the gas-phase reaction Pt(EtCp)2 → Pt(EtCp) + EtCp / PBE0-D3(BJ) (remark: not checked against measurements) / bond dissociation enthalpy, ΔH_298: 321.5 kJ/mol / reaction entropy at 298 K and 1 bar: 224 J/(mol K)
gas-phase reaction Si(iBu)4 → Si(iBu)3 + iBu / PBE0-D3(BJ) / bond dissociation enthalpy, ΔH_298: 348.4 kJ/mol / reaction entropy at 298 K and 1 bar: 232 J/(mol K)